First-principles data

compound  space group  theory  remark  maximum site-projected spin moment [Bohr magnetons]
BaAgVF6  P-31c  r2SCAN  -  1.850
M′-neodymium tantalate  -  PBEsol  -  2.811
Ca4Al2Mn2O11  P4/mmm, tetragonal  HSEsol  not the ground state  2.472
Ba4CoRe2O12  R-3m, rhombohedral  r2SCAN  -  2.730
SrCr2Nb2O9  Cmc21, orthorhombic  PBE+U  -  2.980
Ca4AuMnO6  Cmcm, orthorhombic  PBE+U  -  4.200
Lu6Cr6Mn17  Fm-3m, cubic  PBE  -  2.110
AlBi2FeO6  R3, rhombohedral  r2SCAN  -  4.095